Crystal & Symmetry & Theory & Result \\
\hline
PrPt & Cmcm & r²SCAN & V$_{zz}$ at the Pt nucleus 14.6 ×10²¹ V/m²; quadrupole asymmetry parameter for platinum 0.81 \\
Ca$_4$IrGa$_3$ & Pmm2 & r²SCAN & V$_{zz}$ at the Ir nucleus -16.1 ×10²¹ V/m²; quadrupole asymmetry parameter for iridium 0.87; unsigned quadrupole coupling constant (QCC) of Ir 317 MHz; max. NQR freq. (Ir) 178 MHz \\
Ba7Ir(BO3)6 & R-3 & r²SCAN & V$_{zz}$ at the Ir nucleus -32.6 ×10²¹ V/m²; quadrupole asymmetry parameter for iridium 0.59; unsigned quadrupole coupling constant (QCC) of Ir 644 MHz; max. NQR freq. (Ir) 340 MHz; V$_{zz}$ at the B nucleus 2.63 ×10²¹ V/m²; quadrupole asymmetry parameter for boron 0.30 \\
SrIr$_2$Al$_9$ & P6/mmm & r²SCAN & V$_{zz}$ at the Ir nucleus -7.84 ×10²¹ V/m²; quadrupole asymmetry parameter for iridium 0.00 \\
La$_2$RuIrB$_2$N$_2$ & P$\bar{4}$m2 & r²SCAN & V$_{zz}$ at the B nucleus -1.29 ×10²¹ V/m²; quadrupole asymmetry parameter for boron 0.15; unsigned quadrupole coupling constant (QCC) of B 1.27 MHz; max. NQR freq. (B) 0.637 MHz \\
GdIrBN & P4/nmm & r²SCAN & V$_{zz}$ at the Ir nucleus 44.6 ×10²¹ V/m²; quadrupole asymmetry parameter for iridium 0.00 \\
Y$_5$Pt$_2$Au & I4/mcm & r²SCAN & V$_{zz}$ at the Pt nucleus -11.9 ×10²¹ V/m²; quadrupole asymmetry parameter for platinum 0.62; V$_{zz}$ at the Au nucleus 6.77 ×10²¹ V/m²; quadrupole asymmetry parameter for gold 0.00; unsigned quadrupole coupling constant (QCC) of Au 89.5 MHz; max. NQR freq. (Au) 44.8 MHz \\
PtIr2Te6 & C2/m & r²SCAN+rVV10 & V$_{zz}$ at the Pt nucleus -5.02 ×10²¹ V/m²; quadrupole asymmetry parameter for platinum 0.68; V$_{zz}$ at the Ir nucleus -9.23 ×10²¹ V/m²; quadrupole asymmetry parameter for iridium 0.31; unsigned quadrupole coupling constant (QCC) of Ir 182 MHz; max. NQR freq. (Ir) 92.6 MHz \\
CaRh$_2$IrC & P4/mmm & r²SCAN & V$_{zz}$ at the Rh nucleus 0.43 ×10²¹ V/m²; quadrupole asymmetry parameter for rhodium 0.13 \\
Rb$_5$Au$_2$OCl & Immm & r²SCAN+rVV10 & V$_{zz}$ at the Au nucleus -1.44 ×10²¹ V/m²; quadrupole asymmetry parameter for gold 0.71; unsigned quadrupole coupling constant (QCC) of Au 19.0 MHz; max. NQR freq. (Au) 10.3 MHz \\
Ca$_4$Au & Fdd2 & r²SCAN & V$_{zz}$ at the Au nucleus 3.18 ×10²¹ V/m²; quadrupole asymmetry parameter for gold 0.19; unsigned quadrupole coupling constant (QCC) of Au 42.1 MHz; max. NQR freq. (Au) 21.2 MHz \\
LaY$_2$Bi$_2$ & P4/mbm & r²SCAN+rVV10 & V$_{zz}$ at the La nucleus 9.79 ×10²¹ V/m²; quadrupole asymmetry parameter for lanthanum 0.00; unsigned quadrupole coupling constant (QCC) of La 48.8 MHz; max. NQR freq. (La) 10.4 MHz; V$_{zz}$ at the Y nucleus 2.74 ×10²¹ V/m²; quadrupole asymmetry parameter for yttrium 0.48 \\
Fe$_2$RhAu & I4/mmm & r²SCAN & V$_{zz}$ at the Rh nucleus 0.52 ×10²¹ V/m²; V$_{zz}$ at the Au nucleus 13.4 ×10²¹ V/m²; quadrupole asymmetry parameter for gold 0.00 \\
Ag$_2$HgGeTe$_4$ & I$\bar{4}$ & r²SCAN+rVV10 & V$_{zz}$ at the Hg nucleus -2.11 ×10²¹ V/m²; quadrupole asymmetry parameter for mercury 0.00; unsigned quadrupole coupling constant (QCC) of Hg 19.7 MHz; max. NQR freq. (Hg) 9.87 MHz \\
SrAu$_2$Zn$_6$ & P4/mmm & r²SCAN & V$_{zz}$ at the Au nucleus -15.4 ×10²¹ V/m²; quadrupole asymmetry parameter for gold 0.00 \\
Pd$_3$PtIn$_2$ & Cmmm & r²SCAN & V$_{zz}$ at the Pt nucleus -11.0 ×10²¹ V/m²; quadrupole asymmetry parameter for platinum 0.28 \\
Y$_3$IrPt$_2$Zn$_3$ & P$\bar{6}$2m & r²SCAN & V$_{zz}$ at the Pt nucleus 21.5 ×10²¹ V/m²; quadrupole asymmetry parameter for platinum 0.00 \\
OsAsTe & P2$_1$/c & r²SCAN & V$_{zz}$ at the Os nucleus 11.6 ×10²¹ V/m²; quadrupole asymmetry parameter for osmium 0.69; unsigned quadrupole coupling constant (QCC) of Os 242 MHz; max. NQR freq. (Os) 130 MHz \\
Sc$_2$FeIr$_5$B$_2$ & P4/mbm & r²SCAN & V$_{zz}$ at the B nucleus 0.27 ×10²¹ V/m²; quadrupole asymmetry parameter for boron 0.23 \\
PdAgAu & C2/m & r²SCAN & V$_{zz}$ at the Au nucleus 5.32 ×10²¹ V/m²; quadrupole asymmetry parameter for gold 0.24; unsigned quadrupole coupling constant (QCC) of Au 70.4 MHz; max. NQR freq. (Au) 35.5 MHz \\
SrAu$_2$F$_8$ & I$\bar{4}$ & r²SCAN & V$_{zz}$ at the Au nucleus -18.5 ×10²¹ V/m²; quadrupole asymmetry parameter for gold 0.20; unsigned quadrupole coupling constant (QCC) of Au 245 MHz; max. NQR freq. (Au) 123 MHz \\
LaRhPtIn$_2$ & P4/nmm & r²SCAN & V$_{zz}$ at the Pt nucleus -2.99 ×10²¹ V/m²; quadrupole asymmetry parameter for platinum 0.00 \\
MoRh$_2$Ir & Cmcm & r²SCAN & V$_{zz}$ at the Ir nucleus -3.95 ×10²¹ V/m²; quadrupole asymmetry parameter for iridium 0.43; unsigned quadrupole coupling constant (QCC) of Ir 78.0 MHz; max. NQR freq. (Ir) 40.2 MHz \\
Mg$_3$Ir$_3$Ga$_2$B & P$\bar{6}$2m & r²SCAN & V$_{zz}$ at the Ir nucleus 14.3 ×10²¹ V/m²; quadrupole asymmetry parameter for iridium 0.29 \\